DFT results

At the r²SCAN on HSE06 geometries level, the Sn–N complex (Sn_Ga–N_As) in zinc-blende gallium arsenide (F-43m, No. 216) (S = 1/2 center, net charge 0, symmetry ~C3v) (remark: a mean over unlike nuclei or directions) shows a total net spin on arsenic atoms of 0.41 electrons, a total net spin on gallium atoms of 0.20 electrons, a total net spin on nitrogen atoms of 0.20 electrons and a total net spin on tin atoms of 0.19 electrons.